## LuHBrI in P-3m1, P-3m1 order with 25% unlike pairs
optPBE-vdW results
remark: doubtful: it includes the strain energy of another functional's geometry
relative energy taking the P-3m1 atomic ordering with 10% unlike-species pairs as zero: 0.110 meV per atom

## ZrNbCAs in P63mc
DFT (r2SCAN) results
relative energy taking the P-3m1 atomic ordering with 10% unlike-species pairs as zero: 0.504 meV per atom